Calculated properties

Compound, Symmetry, System, Theory, Remark, Result
Zr2TiGa2, #127, -, r2SCAN+D3(BJ)-ATM, -, DOS within ~0.2 eV of E_F 0.452 states/eV per atom; spin polarization near E_F 19.65 %; largest atomic spin magnetic moment 1.226 μB
Na2TiTeO6, #148, -, N12, -, electron effective mass m* 0.60 m₀
Sn7GeS2Se4Te2, I4mm, -, DFT-r2SCAN, doubtful: it includes the strain energy of another functional's geometry, formation energy -0.29 eV atom⁻¹
(001) YbPtGe surface, #62, 11.2 Å film, TM, -, WF 2.97 eV